RPBE on rescaled r²SCAN geometries predicts that a free-standing 0.98 nm diameter [2-1-10] nanowire of Al$_3$Pt$_2$ (space group P$\bar{3}$m1) (20 atoms per unit cell, composition Al$_{12}$Pt$_8$, T = 300 K, transport along the wire axis) (remark: not checked against measurements; partly reconstructed from the ideal cut) has a ballistic electrical conductance for a chemical potential shift of -0.2 eV of 6.66 G₀, a ballistic electrical conductance for a chemical potential shift of -0.1 eV of 8.55 G₀, a ballistic electrical conductance for a chemical potential shift of +0.1 eV of 5.65 G₀ and a ballistic electrical conductance for a chemical potential shift of +0.2 eV of 5.08 G₀.

PBEsol on rescaled r²SCAN geometries predicts that a free-standing 0.48 nm diameter [110] nanowire of Ta$_2$Si (space group I4/mcm) (10 atoms per unit cell, composition Ta$_6$Si$_4$, T = 300 K, transport along the wire axis) (remark: not checked against measurements) has a ballistic electrical conductance for a chemical potential shift of -0.2 eV of 2.82 G₀, a ballistic electrical conductance for a chemical potential shift of -0.1 eV of 2.45 G₀, a ballistic electrical conductance for a chemical potential shift of +0.1 eV of 1.98 G₀ and a ballistic electrical conductance for a chemical potential shift of +0.2 eV of 1.83 G₀.